## thermal ALD of TiN on N/Ti-terminated TiN(100) from Ti(N(CH3)2)3Cp, then N2H4, doses: 10 Pa for 2 s then 100 Pa for 10 s, with 5 s purges
a mean-field microkinetic model on rev-vdW-DF2 (worse than guessing on published processes) results
remark: this model missed its lab check; the model lacks some of a nitride's states, so a lack of growth may be false; growth from the precursor alone may be false; the model has no sink for the precursor's carbon, so any that stays limits growth; no growth of TiN; that may be false, as this functional puts deposition too far uphill
net growth per cycle (GPC) of N at 100 °C: 0.00 atoms/nm²
net growth per cycle (GPC) of Ti at 100 °C: 0.00 atoms/nm²
net growth per cycle (GPC) of N at 200 °C: 0.00 atoms/nm²
net growth per cycle (GPC) of Ti at 200 °C: 0.00 atoms/nm²
net growth per cycle (GPC) of N at 300 °C: 0.068 atoms/nm²
net growth per cycle (GPC) of Ti at 300 °C: 0.068 atoms/nm²